trigonal NiAgCu in P3m1, trigonal was studied in r2SCAN, where its density of states within about 0.2 eV of the Fermi energy equals 0.557 states/eV per atom, its spin polarization around the Fermi energy equals -38.51 % and its largest on-site spin moment equals 0.504 Bohr magnetons.
hexagonal BN (boron nitride) in P-6m2, hexagonal was studied in GFN1-xTB (tight binding), where its Hill shear modulus equals 78.58 GPa, its Young's modulus (Voigt–Reuss–Hill average) equals 195.0 GPa, its single-crystal elastic constant C11 equals 836.6 GPa, its single-crystal elastic constant C12 equals 238.6 GPa, its single-crystal elastic constant C13 equals 1.02 GPa and its single-crystal elastic constant C33 equals 10.45 GPa. In experiments on BN (cubic, F-43m), the shear modulus is 409 GPa. In experiments on BN (hexagonal, P63/mmc), the Young's modulus is 85.5 GPa (ceramic, 298 K, hot-pressed, parallel to pressing direction).
orthorhombic MgLa₂Co₄Ge₄ in Cmcm, orthorhombic was studied in PBE, where its calculated lowest unoccupied minus highest occupied band energy on the Brillouin-zone sampling grid (can exceed the band gap, 0 if smaller than 0.1 eV) equals 0.00 eV.
Within r2SCAN, 2H-indium(III) arsenide is found to have a single-crystal elastic constant C44 of 23.13 GPa.
Within PBEsol, cubic LiAgO in F-43m, cubic is found to have a theoretical density of 5.809 g/cm^3, a mean nearest-neighbour (NN) spacing of 2.299 Å, a cell parameter a of 5.308 Å and an average distance from the O site to its 8 nearest neighbors of 2.299 Å.
hexagonal La₂MnGa₃ in P6₃/mmc, hexagonal was studied in PBE, where its E_form equals -0.5 eV atom⁻¹.
BaTiO3 in Amm2 (+3% uniaxial strain along [010]) was studied in PBE, where its lowest Γ-point phonon frequency excluding acoustic modes (imaginary reported as negative) equals 130.3 cm⁻¹, its relative permittivity εr (electronic contribution, averaged over directions) equals 5.288 and its n∞ (orientational average) equals 2.300. Experiment gives unstrained BaTiO3 (P4mm) an electronic permittivity of 5.8 (from n squared). Experiment gives unstrained BaTiO3 (orthorhombic, Amm2) a refractive index of 2.395 (at 589 nm, least principal value).
Within r²SCAN+rVV10, Pt3PdGeSi3 in Pm (on the lattice of Pt3NiGeSi3) is found to have a density of states within about 0.2 eV of the Fermi energy of 0.234 states/eV per atom.
Within PET-OMat-S (machine-learned potential), Bi2RuFeO6 in R3 is found to have a K0 of 104 GPa.
orthorhombic ErTiC₄ in Pmmm, orthorhombic was studied in PBEsol, where its calculated band gap Eg equals 0.0 eV.
monoclinic Ti₃SiO₈ in C2/m, monoclinic (+1.6% (001) biaxial strain) was studied in PET-OMat-S (machine-learned potential), where its atomic volume equals 10 Å³ per atom.
Within PBE, W2TeO9 in Imma (Imma order with 44% unlike pairs) is found to have an energy per atom referenced to the Cmmm atomic arrangement of -8.700 meV/atom.